Computed values

* InP (space group F-43m), interstitial Li at the P core of the 90° Shockley partial, Burgers vector 1/6⟨112⟩, line along ⟨110⟩, glide plane (111), core structure: glide set, with the double-period reconstruction, one defect per 16.7 Å of line: r2SCAN nearest-neighbor distance of Li at the dislocation core, charge state +1 2.54 Å, Löwdin Q(Li), core site, charge state +1 0.74 e, distance r from the core center, most stable site, charge state +1 7.0 Å, Voronoi excess volume, before segregation, of its most favourable core site at charge +1 1.9 %